Within HSE06, N on O's site next to S on O's site in wurtzite ZnO in P63mc (charge +2, spin 1/2, about C1 symmetry, nucleus: Zn with 3 O at 1.92 to 1.95 Å and 1 S at 2.33 Å, 3.24 Å from the atom with the most spin) is found to have a quadrupole coupling eQVzz/h of ⁶⁷Zn of 27.1 MHz, a field-gradient asymmetry η of 0.03, a net spin on the atom (in its Voronoi cell) of 0.006 electrons, a net s spin on the atom (in its PAW sphere) of -0.001 electrons and a net d spin on the atom (in its PAW sphere) of 0.005 electrons.